Computed values

1. diffusion of the pair of substitutional Ru and a vacancy on Al sites along the coincidence interface of Al3Sc(111) with O-terminated α-quartz SiO2(0001), near-coincidence 3:4 cell, rotated through 30°, SiO2 layer under 1.7% and 1.7% in-plane strain: GGA-PBEsol (remark: the same calculation in r2SCAN missed its lab check; an idealized interface; a lower structure may exist) E_seg relative to the same defect in bulk Al3Sc (negative = bound) -2.03 eV
2. diffusion of the interstitial N along the coincidence interface of Al3Sc(111) with N-terminated WC-type TaN(0001), near-coincidence 1:4 cell, rotated through 0°, TaN layer under -1.6% and -1.6% in-plane strain: RPBE (remark: the same calculation in r2SCAN missed its lab check; an idealized interface) E_seg relative to the same defect in bulk Al3Sc (negative = bound) -0.28 eV
3. diffusion of the pair of substitutional Cu and a vacancy on Al sites along the coincidence interface of Al3Sc(111) with Ti-terminated TiN(111), near-coincidence 1:4 cell, rotated through 0°, TiN layer under -3.4% and -3.4% in-plane strain: RPBE (remark: the same calculation in r2SCAN missed its lab check; an idealized interface) E_seg relative to the same defect in bulk Al3Sc (negative = bound) 0.46 eV
4. diffusion of the pair of substitutional In and a vacancy on Al sites along the Σ3 (112)[1-10] symmetric tilt grain boundary in L12 Al3Sc: RPBE (remark: not checked against measurements) E_seg relative to the same defect in bulk Al3Sc (negative = bound) -0.36 eV